At the PBEsol level, Cd2ZnS2Se(1 0 0) (space group I-4m2) (4.1 Å thick layer) shows an E_vac − E_VBM of 5.62 eV.
At the PBE+D3 level, a (11-20) film of InGaAlAs3 (about 8 Å thick (on the ordered crystal's own axes)) shows an E_vac − E_VBM of 5.07 eV.